DFT results

Task: estimate the SevenNet-0 (machine-learned potential) result for S₃Se₃TaY (space group Pm, No. 6) (remark: doubtful: it includes the strain energy of another functional's geometry).
Answer: ΔE_mix vs. Pm YTaS₆ and Pm YTaSe₆ 21.85 meV atom⁻¹

Measurements on Nb (Im-3m) find a mean surface energy of 2.1 J/m² (high temperature, printed temperature unit doubtful).
Task: estimate the ADP (force field) result for the (111) face of niobium (Nb) (4.8 Å thick layer) (remark: doubtful: this method may have relaxed the cell to another structure than the given one).
Answer: specific surface energy 1.75 J/m^2

Task: estimate the DFT (LDA) result for In4AlP3As2 (space group R3m).
Answer: elastic constant C13 39.74 GPa, elastic constant C33 130.2 GPa, elastic constant C44 29.17 GPa, νH 0.292, Vickers hardness HV from an empirical formula 5.025 GPa and aggregate compressional wave velocity VP 4.824 km/s

Task: estimate the RPBE result for the (100) face of IrO₄V (space group Cmmm, No. 65) (12.6 Å thick layer).
Answer: electronic density of states near the Fermi level (within about 0.2 eV) 0.766 states/eV per atom